compound & space group & system & expt. & theory & formation energy per atom [eV atom⁻¹] \\
\hline
FeRh3PdAl5 & P4mm & - & - & r2SCAN meta-GGA & -0.92 \\
Sr3Y2P4 & C2/m & - & - & r2SCAN meta-GGA & -1.48 \\
magnesium niobium silicide MgNb$_2$Si & Fmm2, orthorhombic & - & - & r2SCAN meta-GGA & -0.43 \\
intermetallic Zn$_3$InBi$_3$ & P3m1, trigonal & - & - & r²SCAN+rVV10 & 0.15 \\
Ti$_3$BC$_2$ & Cmcm, orthorhombic & - & - & r2SCAN meta-GGA & -0.96 \\
RuInAs2 & Cmmm & - & - & r²SCAN+rVV10 & -0.06 \\
Zn3VO5 & I41/a & - & - & r²SCAN+U & -1.88 \\
iron sulfide Fe$_3$S$_4$ & Aem2, orthorhombic & - & - & r²SCAN+rVV10 & -0.48 \\
YSiF$_7$ & Pmmn, orthorhombic & - & - & r²SCAN+rVV10 & -3.82 \\
strontium rhodium selenide SrRh$_2$Se$_4$ & Pnma, orthorhombic & - & - & r²SCAN+rVV10 & -1.00 \\
niobium tungsten oxide NbW$_3$O$_8$ & Fmmm, orthorhombic & - & - & r²SCAN+U & -2.20 \\
zinc iron oxide Zn$_3$FeO$_4$ & Pca2$_1$, orthorhombic & - & - & r²SCAN+U & -1.62 \\
Al(AsF$_6$)F$_2$ & C2/m, monoclinic & - & - & r2SCAN meta-GGA & -2.84 \\
CaY2HfSe6 & C2/c & - & - & r2SCAN meta-GGA & -2.02 \\
ScAlZrSe5 & P-1 & - & - & r²SCAN+rVV10 & -1.44 \\
strontium bismuth oxide Sr$_3$BiO$_5$ & P1, triclinic & - & - & r2SCAN meta-GGA & -2.42 \\
manganese iridium zinc carbide Mn$_4$Ir$_2$Zn$_2$C & P4/mmm, tetragonal & - & - & r2SCAN meta-GGA & -0.20 \\
hafnium selenide Hf$_2$Se$_5$ & C2/m, monoclinic & - & - & r²SCAN+rVV10 & -1.32 \\
manganese iron gallium nitride Mn$_2$Fe$_5$GaN$_8$ & Cmm2, orthorhombic & - & - & r2SCAN meta-GGA & -0.26 \\
Ba3RhAs3 & C2/m & no spin & - & r2SCAN meta-GGA & -1.16 \\
SnGe$_2$O$_5$ & P$\bar{3}$, trigonal & - & - & r²SCAN+rVV10 & -1.75 \\
Ga$_2$SiS$_5$ & I222, orthorhombic & - & - & r²SCAN+rVV10 & -0.78 \\
zinc carbide Zn$_2$C & Pn$\bar{3}$m, cubic & - & - & r²SCAN+rVV10 & 0.57 \\
MgAl$_2$SiO$_6$ & P$\bar{1}$, triclinic & - & - & r2SCAN meta-GGA & -3.17 \\
sodium copper manganese selenide NaCuMn$_2$Se$_3$ & Cmcm, orthorhombic & - & - & r2SCAN meta-GGA & -0.85 \\
CuInSn$_2$SiN$_4$ & P$\bar{1}$, triclinic & - & - & r²SCAN+rVV10 & -0.28 \\
intermetallic NbIn$_5$Al & P2/m, monoclinic & - & - & r2SCAN meta-GGA & -0.08 \\
Lu$_2$Ta$_3$ReRu$_8$OsSn$_5$ & Pmm2, orthorhombic & - & - & r2SCAN meta-GGA & -0.36 \\
klockmannite CuSe & P63/mmc & - & formation enthalpy = -39.5 kJ/mol (298 K) & r²SCAN+rVV10 & -0.17 \\
Sc$_{16}$RuGa$_6$Al$_8$Si & Fm$\bar{3}$m, cubic & - & - & r2SCAN meta-GGA & -0.54 \\
BiGeRuO7 & P1 & - & - & r²SCAN+rVV10 & -1.31 \\
intermetallic Ba$_4$CuInBi$_4$ & Pmmm, orthorhombic & - & - & r2SCAN meta-GGA & -0.73 \\